At the RPBE at r2SCAN's lattice level, B on Si's site next to N on C's site in 3C-SiC in F-43m (3C polytype, charge 0, C3v symmetry) shows an interatomic distance d_B–C from the defect B, averaged over 3 adjacent C atoms of 1.664 Å and an interatomic distance d_N–Si from the defect N, averaged over 3 adjacent Si atoms of 1.823 Å.